Calculated properties

Q: What does LAK on r²SCAN geometries give for InGaZnO4 (R3m) with Y on 6.25% of the Ga sites (7.7×10²⁰ cm⁻³) (crystal with Ga and Zn in separate layers, periodic array of neutral dopants, at the undoped r2SCAN lattice, no spin-orbit coupling) (remark: not checked against measurements)?
A: The zone-folding-corrected conduction-band group velocity relative to the undoped band's, at the Fermi level that one electron per dopant would give is 0.98, the spectral weight of the unfolded conduction band at the level corresponding to one electron per dopant is 97 %, the Y contribution to the conduction band at the energy reached by filling it with one electron per dopant is 0.7 % and the projection of the pristine host conduction band onto the atom the dopant replaces, at the Fermi energy assuming one electron per dopant is 1.0 %.